Relaxed structures from a DFT study of Zn on Al's site at the 1/2⟨110⟩ 60° dislocation in Al (Fm-3m)

They can include metastable forms and reference structures, such as a clean host or a free molecule. Learned potentials proposed many of the starting structures, and made any amorphous part.

The defect in the dipole's cell (Al629Zn), relaxed in PBEsol with the first 423 atoms held:
630
Lattice="43.3893 0 -0.7098 1.2841 27.7781 0.7352 0 0 8.5178" pbc="T T T"
Al 25.912 0.876 -0.267
Al 20.826 1.059 -0.305
Al 42.283 10.453 -0.291
Al 39.009 12.646 -0.262
Al 30.989 0.85 -0.162
Al 27.617 3.15 -0.191
Al 22.583 3.271 -0.233
Al 24.313 5.518 -0.17
Al 40.767 8.048 -0.192
Al 37.442 10.248 -0.186
Al 36.067 0.99 -0.058
Al 32.639 3.179 -0.118
Al 37.671 3.33 -0.068
Al 29.294 5.449 -0.14
Al 34.268 5.519 -0.109
Al 39.254 5.678 -0.104
Al 35.867 7.873 -0.133
Al 41.154 1.187 -0.003
Al 42.734 3.523 -0.03
Al 2.209 8.272 0.344
Al 3.698 10.674 0.251
Al 0.896 5.864 0.652
Al 35.736 26.431 0.666
Al 2.873 1.386 0.794
Al 4.491 3.717 0.83
Al 39.265 24.295 0.781
Al 44.328 24.488 0.819
Al 40.845 26.63 0.753
Al 41.233 19.77 0.943
Al 42.745 22.14 0.854
Al 8.019 1.49 0.991
Al 42.991 15.171 1.014
Al 39.718 17.365 1.043
Al 23.372 0.953 1.127
Al 18.273 1.177 1.109
Al 13.153 1.408 1.09
Al 9.747 3.768 1.118
Al 6.125 5.994 1.135
Al 41.42 12.756 1.096
Al 28.449 0.841 1.194
Al 25.104 3.194 1.203
Al 20.053 3.373 1.179
Al 14.944 3.61 1.175
Al 21.814 5.596 1.242
Al 43.195 8.152 1.166
Al 39.868 10.345 1.187
Al 33.527 0.907 1.316
Al 30.129 3.143 1.265
Al 35.153 3.246 1.332
Al 26.805 5.466 1.262
Al 31.78 5.468 1.298
Al 36.758 5.592 1.316
Al 16.768 5.804 1.251
Al 41.759 5.77 1.322
Al 11.492 6.012 1.274
Al 18.676 8.045 1.302
Al 38.322 7.954 1.264
Al 13.914 8.303 1.338
Al 38.609 1.086 1.392
Al 40.196 3.424 1.367
Al 9.278 8.399 1.398
Al 15.6 10.571 1.396
Al 10.841 10.766 1.463
Al 12.485 13.056 1.479
Al 14.131 15.335 1.505
Al 9.285 15.421 1.545
Al 15.8 17.611 1.541
Al 2.543 26.828 1.519
Al 4.59 8.361 1.597
Al 6.091 10.733 1.584
Al 7.673 13.087 1.55
Al 4.438 15.35 1.617
Al 1.169 17.57 1.647
Al 6.042 17.709 1.586
Al 10.927 17.733 1.557
Al 2.744 19.945 1.594
Al 12.593 20.028 1.586
Al 7.667 20.05 1.58
Al 4.342 22.299 1.57
Al 14.298 22.302 1.631
Al 9.317 22.37 1.6
Al 5.97 24.639 1.578
Al 7.621 26.969 1.622
Al 2.851 12.971 1.67
Al 16.026 24.549 1.694
Al 10.992 24.67 1.651
Al 12.698 26.944 1.728
Al 1.298 10.569 1.763
Al 17.784 26.762 1.766
Al 1.9 3.621 2.147
Al 38.295 26.529 2.14
Al 0.314 1.288 2.159
Al 3.465 5.945 2.217
Al 36.709 24.197 2.152
Al 41.802 24.394 2.223
Al 43.389 26.731 2.198
Al 5.437 1.463 2.298
Al 43.678 19.864 2.326
Al 40.24 22.048 2.268
Al 7.12 3.751 2.441
Al 43.83 12.869 2.449
Al 42.132 17.473 2.403
Al 20.826 1.059 2.534
Al 15.714 1.298 2.523
Al 10.59 1.477 2.476
Al 42.283 10.453 2.548
Al 40.58 15.061 2.495
Al 25.912 0.876 2.572
Al 27.617 3.15 2.649
Al 22.583 3.271 2.606
Al 17.508 3.488 2.596
Al 12.357 3.721 2.583
Al 40.767 8.048 2.648
Al 39.009 12.646 2.577
Al 30.989 0.85 2.677
Al 32.639 3.179 2.722
Al 29.294 5.449 2.7
Al 24.312 5.518 2.669
Al 34.268 5.519 2.73
Al 19.304 5.694 2.663
Al 39.254 5.678 2.736
Al 14.176 5.92 2.684
Al 8.78 6.023 2.666
Al 35.867 7.873 2.706
Al 16.274 8.166 2.736
Al 37.442 10.248 2.653
Al 36.067 0.99 2.781
Al 41.154 1.187 2.837
Al 37.671 3.33 2.771
Al 42.734 3.523 2.809
Al 11.592 8.408 2.785
Al 17.988 10.436 2.791
Al 13.221 10.698 2.846
Al 6.946 8.365 2.88
Al 8.466 10.761 2.934
Al 14.886 12.964 2.875
Al 10.078 13.096 2.929
Al 16.541 15.235 2.907
Al 11.711 15.399 2.942
Al 5.264 13.044 3.023
Al 6.861 15.402 2.995
Al 3.602 17.651 3.031
Al 8.484 17.739 2.988
Al 13.367 17.689 2.969
Al 5.204 20.01 3.003
Al 15.051 19.967 3.008
Al 10.131 20.057 3.002
Al 1.852 22.226 2.984
Al 6.83 22.35 3.002
Al 11.806 22.353 3.037
Al 3.457 24.572 2.968
Al 8.481 24.676 3.034
Al 5.082 26.911 2.983
Al 3.698 10.674 3.091
Al 2.017 15.271 3.087
Al 16.796 22.224 3.058
Al 18.557 24.448 3.121
Al 13.506 24.626 3.097
Al 10.161 26.978 3.105
Al 2.209 8.272 3.184
Al 20.337 26.644 3.191
Al 15.237 26.868 3.173
Al 0.896 5.864 3.491
Al 35.736 26.431 3.505
Al 2.873 1.386 3.633
Al 39.265 24.295 3.62
Al 40.845 26.63 3.592
Al 4.491 3.717 3.669
Al 42.745 22.14 3.694
Al 44.328 24.488 3.658
Al 8.019 1.49 3.83
Al 41.233 19.77 3.782
Al 18.273 1.177 3.948
Al 13.153 1.408 3.929
Al 41.42 12.756 3.935
Al 42.991 15.171 3.853
Al 39.718 17.365 3.882
Al 28.449 0.841 4.033
Al 23.372 0.953 3.966
Al 25.104 3.194 4.042
Al 20.053 3.373 4.018
Al 14.944 3.61 4.014
Al 9.747 3.768 3.958
Al 6.125 5.994 3.974
Al 43.195 8.152 4.005
Al 39.868 10.345 4.027
Al 30.129 3.143 4.105
Al 26.805 5.466 4.102
Al 31.78 5.468 4.137
Al 21.814 5.596 4.082
Al 16.768 5.804 4.09
Al 11.492 6.012 4.114
Al 18.676 8.045 4.142
Al 38.322 7.954 4.104
Al 33.527 0.907 4.155
Al 38.609 1.086 4.231
Al 35.153 3.246 4.171
Al 40.196 3.424 4.206
Al 36.758 5.592 4.155
Al 41.759 5.77 4.161
Al 13.914 8.303 4.177
Al 9.278 8.399 4.238
Al 15.6 10.571 4.235
Al 10.841 10.766 4.302
Al 12.485 13.056 4.318
Al 14.131 15.335 4.344
Al 4.59 8.361 4.436
Al 6.091 10.733 4.423
Al 7.673 13.087 4.389
Al 9.285 15.421 4.384
Al 15.8 17.611 4.38
Al 6.042 17.709 4.425
Al 10.927 17.733 4.397
Al 2.744 19.945 4.433
Al 12.593 20.028 4.425
Al 7.667 20.05 4.419
Al 4.342 22.299 4.409
Al 9.317 22.37 4.44
Al 5.97 24.639 4.417
Al 2.543 26.828 4.358
Al 2.851 12.971 4.509
Al 4.438 15.35 4.456
Al 1.169 17.57 4.487
Al 14.298 22.302 4.47
Al 16.026 24.549 4.533
Al 10.992 24.67 4.49
Al 7.621 26.969 4.461
Al 1.298 10.569 4.602
Al 17.784 26.762 4.605
Al 12.698 26.944 4.567
Al 0.314 1.288 4.998
Al 1.9 3.621 4.986
Al 36.709 24.197 4.991
Al 38.295 26.529 4.98
Al 43.389 26.731 5.037
Al 5.437 1.463 5.137
Al 3.465 5.945 5.056
Al 40.24 22.048 5.107
Al 41.802 24.394 5.062
Al 42.132 17.473 5.243
Al 43.678 19.864 5.165
Al 10.59 1.477 5.316
Al 7.12 3.751 5.281
Al 43.83 12.869 5.289
Al 40.58 15.061 5.334
Al 25.912 0.876 5.411
Al 20.826 1.059 5.374
Al 15.714 1.298 5.362
Al 22.583 3.271 5.445
Al 17.508 3.488 5.436
Al 12.357 3.721 5.422
Al 42.283 10.453 5.387
Al 39.009 12.646 5.417
Al 30.989 0.85 5.516
Al 27.617 3.15 5.488
Al 29.294 5.449 5.539
Al 24.312 5.518 5.508
Al 19.304 5.694 5.502
Al 14.176 5.92 5.523
Al 8.78 6.023 5.506
Al 35.867 7.873 5.545
Al 40.767 8.048 5.487
Al 37.442 10.248 5.493
Al 36.067 0.99 5.62
Al 32.639 3.179 5.561
Al 37.671 3.33 5.61
Al 42.734 3.523 5.648
Al 34.268 5.519 5.57
Al 39.254 5.678 5.575
Al 16.274 8.166 5.576
Al 11.592 8.408 5.624
Al 17.988 10.436 5.63
Al 41.154 1.187 5.676
Al 6.946 8.365 5.72
Al 13.221 10.698 5.685
Al 14.886 12.964 5.714
Al 16.541 15.235 5.746
Al 8.466 10.761 5.773
Al 10.078 13.096 5.768
Al 6.861 15.402 5.835
Al 11.711 15.399 5.781
Al 8.484 17.739 5.827
Al 13.367 17.689 5.809
Al 5.204 20.01 5.842
Al 15.051 19.967 5.847
Al 10.131 20.057 5.841
Al 1.852 22.226 5.823
Al 6.83 22.35 5.841
Al 3.457 24.572 5.807
Al 5.082 26.911 5.823
Al 3.698 10.674 5.93
Al 5.264 13.044 5.863
Al 2.017 15.271 5.926
Al 3.602 17.651 5.871
Al 16.796 22.224 5.897
Al 11.806 22.353 5.877
Al 13.506 24.626 5.936
Al 8.481 24.676 5.873
Al 10.161 26.978 5.945
Al 2.209 8.272 6.023
Al 18.557 24.448 5.96
Al 20.337 26.644 6.031
Al 15.237 26.868 6.012
Al 0.896 5.864 6.33
Al 35.736 26.431 6.344
Al 40.845 26.63 6.432
Al 2.873 1.386 6.472
Al 4.491 3.717 6.508
Al 42.745 22.14 6.533
Al 39.265 24.295 6.459
Al 44.328 24.488 6.497
Al 41.233 19.77 6.622
Al 8.019 1.49 6.669
Al 42.991 15.171 6.692
Al 39.718 17.365 6.722
Al 23.372 0.953 6.806
Al 18.273 1.177 6.787
Al 13.153 1.408 6.769
Al 9.747 3.768 6.797
Al 6.125 5.994 6.814
Al 43.195 8.152 6.845
Al 41.42 12.756 6.775
Al 28.449 0.841 6.873
Al 30.129 3.143 6.944
Al 25.104 3.194 6.882
Al 20.053 3.373 6.858
Al 14.944 3.61 6.853
Al 26.805 5.466 6.941
Al 21.814 5.596 6.921
Al 16.768 5.804 6.929
Al 38.322 7.954 6.943
Al 39.868 10.345 6.866
Al 33.527 0.907 6.995
Al 35.153 3.246 7.01
Al 40.196 3.424 7.046
Al 31.78 5.468 6.976
Al 36.758 5.592 6.995
Al 41.759 5.77 7
Al 11.493 6.012 6.953
Al 18.676 8.045 6.981
Al 13.914 8.303 7.016
Al 38.609 1.086 7.071
Al 9.278 8.399 7.077
Al 15.6 10.571 7.074
Al 10.841 10.766 7.142
Al 7.673 13.087 7.228
Al 12.485 13.056 7.157
Al 14.131 15.335 7.183
Al 9.285 15.421 7.223
Al 15.8 17.611 7.219
Al 10.927 17.733 7.236
Al 4.342 22.299 7.248
Al 2.543 26.828 7.197
Al 4.59 8.361 7.275
Al 6.091 10.733 7.262
Al 2.851 12.971 7.348
Al 4.438 15.35 7.295
Al 1.169 17.57 7.326
Al 6.042 17.709 7.265
Al 2.744 19.945 7.273
Al 12.593 20.028 7.264
Al 7.667 20.05 7.258
Al 14.298 22.302 7.31
Al 9.317 22.37 7.279
Al 5.97 24.639 7.256
Al 10.992 24.67 7.33
Al 7.621 26.969 7.301
Al 1.298 10.569 7.442
Al 16.026 24.549 7.372
Al 17.784 26.762 7.445
Al 12.698 26.944 7.406
Al 0.314 1.288 7.838
Al 1.9 3.621 7.826
Al 36.709 24.197 7.831
Al 38.295 26.529 7.819
Al 3.465 5.945 7.895
Al 40.24 22.048 7.947
Al 41.802 24.394 7.901
Al 43.389 26.731 7.876
Al 5.437 1.463 7.977
Al 43.678 19.864 8.005
Al 7.12 3.751 8.12
Al 43.83 12.869 8.128
Al 42.132 17.473 8.082
Al 15.714 1.298 8.202
Al 10.59 1.477 8.155
Al 40.58 15.061 8.174
Al 17.508 3.488 8.275
Al 12.357 3.721 8.262
Al 19.304 5.694 8.341
Al 8.78 6.023 8.345
Al 14.176 5.92 8.362
Al 16.274 8.166 8.415
Al 11.592 8.408 8.464
Al 17.988 10.436 8.47
Al 13.221 10.698 8.524
Al 6.946 8.365 8.559
Al 8.466 10.761 8.613
Al 14.886 12.964 8.553
Al 10.078 13.096 8.607
Al 16.541 15.235 8.586
Al 11.711 15.399 8.621
Al 13.367 17.689 8.648
Al 3.457 24.572 8.647
Al 5.264 13.044 8.702
Al 6.861 15.402 8.674
Al 3.602 17.651 8.71
Al 8.484 17.739 8.667
Al 5.204 20.01 8.681
Al 15.051 19.967 8.687
Al 10.131 20.057 8.68
Al 1.852 22.226 8.663
Al 16.796 22.224 8.737
Al 6.83 22.35 8.681
Al 11.806 22.353 8.716
Al 8.481 24.676 8.713
Al 5.082 26.911 8.662
Al 2.017 15.271 8.766
Al 18.557 24.448 8.8
Al 13.506 24.626 8.776
Al 10.161 26.978 8.784
Al 20.337 26.644 8.87
Al 15.237 26.868 8.852
Al 34.174 12.469 -0.156
Al 26.018 7.791 -0.126
Al 30.944 7.769 -0.119
Al 21.109 7.941 -0.125
Al 27.684 10.084 -0.097
Al 32.569 10.109 -0.125
Al 22.812 10.211 -0.08
Al 29.326 12.397 -0.084
Al 30.941 14.73 -0.089
Al 24.482 12.487 -0.043
Al 26.132 14.767 -0.016
Al 29.329 19.417 0.063
Al 27.116 21.803 0.187
Al 32.484 21.823 0.328
Al 28.861 24.052 0.344
Al 23.666 24.211 0.287
Al 25.457 26.413 0.372
Al 30.59 26.328 0.47
Al 34.118 24.1 0.63
Al 37.714 21.954 0.809
Al 38.171 14.949 1.142
Al 36.402 19.546 1.118
Al 36.594 12.547 1.214
Al 34.911 17.144 1.21
Al 28.48 7.762 1.298
Al 33.407 7.808 1.298
Al 23.559 7.854 1.292
Al 25.245 10.131 1.331
Al 30.128 10.079 1.312
Al 35.009 10.168 1.269
Al 31.751 12.417 1.304
Al 33.348 14.775 1.277
Al 20.392 10.315 1.353
Al 26.902 12.419 1.358
Al 22.071 12.587 1.393
Al 17.28 12.839 1.433
Al 28.533 14.728 1.364
Al 23.729 14.859 1.425
Al 25.406 17.126 1.447
Al 30.125 17.055 1.361
Al 31.66 19.45 1.421
Al 18.94 15.113 1.469
Al 20.626 17.385 1.51
Al 27.023 19.41 1.518
Al 22.34 19.655 1.565
Al 17.503 19.88 1.587
Al 29.828 21.797 1.635
Al 24.432 21.902 1.618
Al 19.306 22.126 1.639
Al 26.254 24.1 1.719
Al 21.102 24.333 1.705
Al 28.02 26.343 1.825
Al 22.895 26.523 1.778
Al 31.489 24.067 1.86
Al 33.173 26.355 2.001
Al 35.145 21.873 2.081
Al 38.805 19.665 2.425
Al 37.312 17.248 2.538
Al 35.759 14.848 2.631
Al 26.018 7.792 2.714
Al 30.944 7.769 2.72
Al 21.109 7.94 2.714
Al 27.685 10.086 2.742
Al 32.569 10.109 2.714
Al 34.173 12.469 2.683
Al 30.938 14.734 2.746
Al 32.514 17.085 2.714
Al 34.019 19.457 2.705
Al 22.812 10.21 2.76
Al 29.326 12.399 2.753
Al 24.482 12.486 2.796
Al 19.672 12.709 2.832
Al 26.128 14.765 2.822
Al 27.77 17.054 2.837
Al 21.333 14.982 2.868
Al 23.017 17.25 2.903
Al 18.222 17.507 2.948
Al 29.332 19.42 2.904
Al 24.7 19.519 2.965
Al 19.937 19.775 2.999
Al 27.113 21.807 3.028
Al 21.842 22.017 3.051
Al 23.666 24.211 3.127
Al 32.485 21.824 3.167
Al 28.861 24.052 3.183
Al 25.458 26.412 3.211
Al 30.59 26.328 3.309
Al 34.118 24.101 3.469
Al 37.713 21.953 3.648
Al 38.17 14.949 3.981
Al 34.91 17.144 4.049
Al 36.401 19.545 3.958
Al 28.481 7.762 4.138
Al 33.407 7.808 4.137
Al 23.559 7.854 4.131
Al 35.009 10.168 4.108
Al 31.751 12.418 4.144
Al 36.594 12.547 4.053
Al 33.347 14.776 4.116
Al 25.245 10.132 4.17
Al 30.127 10.08 4.151
Al 20.392 10.314 4.192
Al 26.902 12.421 4.197
Al 22.071 12.586 4.233
Al 28.535 14.722 4.208
Al 30.143 17.057 4.204
Al 17.28 12.84 4.272
Al 23.727 14.858 4.266
Al 18.941 15.114 4.308
Al 25.392 17.124 4.297
Al 20.628 17.385 4.349
Al 31.664 19.452 4.261
Al 27.021 19.41 4.358
Al 22.34 19.655 4.406
Al 17.503 19.881 4.426
Al 29.826 21.796 4.475
Al 24.431 21.901 4.458
Al 19.306 22.127 4.478
Al 21.102 24.333 4.544
Al 26.253 24.097 4.56
Al 22.895 26.523 4.617
Al 31.489 24.066 4.7
Al 28.019 26.342 4.663
Al 33.172 26.355 4.841
Al 35.144 21.873 4.92
Al 38.805 19.665 5.265
Al 37.312 17.249 5.377
Al 34.173 12.469 5.522
Al 35.759 14.848 5.47
Al 34.02 19.457 5.545
Al 26.018 7.792 5.553
Al 30.944 7.769 5.559
Al 21.109 7.94 5.553
Al 27.685 10.086 5.582
Al 32.569 10.11 5.553
Al 22.812 10.21 5.599
Al 29.327 12.398 5.595
Al 24.482 12.486 5.635
Al 30.938 14.733 5.59
Al 32.516 17.086 5.56
Al 19.673 12.709 5.671
Al 26.129 14.764 5.661
Al 21.334 14.983 5.708
Al 27.771 17.051 5.677
Al 23.017 17.251 5.748
Al 29.332 19.419 5.743
Al 18.222 17.507 5.787
Al 24.703 19.518 5.809
Al 19.936 19.776 5.838
Al 27.112 21.802 5.872
Al 21.842 22.017 5.89
Al 32.486 21.824 6.006
Al 28.86 24.051 6.022
Al 23.666 24.211 5.966
Al 30.59 26.327 6.149
Al 25.457 26.412 6.05
Al 34.118 24.101 6.309
Al 37.714 21.954 6.487
Al 38.171 14.95 6.82
Al 36.403 19.546 6.797
Al 35.008 10.168 6.947
Al 36.594 12.547 6.892
Al 34.912 17.144 6.89
Al 28.48 7.762 6.976
Al 33.407 7.809 6.976
Al 23.56 7.853 6.971
Al 25.245 10.131 7.009
Al 30.127 10.079 6.99
Al 20.392 10.315 7.032
Al 26.902 12.419 7.037
Al 31.751 12.417 6.984
Al 33.348 14.775 6.956
Al 22.072 12.587 7.072
Al 17.28 12.839 7.111
Al 28.534 14.724 7.053
Al 23.729 14.859 7.106
Al 18.94 15.113 7.147
Al 25.408 17.121 7.143
Al 30.131 17.054 7.053
Al 31.66 19.452 7.102
Al 20.626 17.385 7.189
Al 27.027 19.391 7.203
Al 22.34 19.655 7.245
Al 17.502 19.881 7.265
Al 29.828 21.797 7.315
Al 24.43 21.903 7.297
Al 19.306 22.127 7.317
Al 26.253 24.099 7.398
Al 21.102 24.333 7.383
Al 31.49 24.067 7.539
Al 28.02 26.344 7.503
Al 22.895 26.523 7.456
Al 33.172 26.355 7.68
Al 35.144 21.873 7.76
Al 38.806 19.665 8.104
Al 37.313 17.249 8.217
Al 35.76 14.848 8.309
Al 32.513 17.084 8.397
Al 34.019 19.456 8.384
Al 19.672 12.709 8.51
Al 21.333 14.982 8.547
Zn 27.775 17.037 8.519
Al 23.019 17.251 8.584
Al 18.221 17.507 8.626
Al 24.701 19.522 8.643
Al 19.937 19.776 8.677
Al 21.842 22.017 8.729
